Computed values

Q: What does ωB97X-V give for the reactant complex of the gas-phase ligand exchange Ni(tmeda)Cl2 + Al(CH3)3 → Ni(tmeda)(CH3)Cl + Al(CH3)2Cl (triplet; tmeda: tetramethylethylenediamine)?
A: The total Hirshfeld charge on the first reactant's atoms is 0.33 e and the net spin population on the first reactant's atoms is 1.98.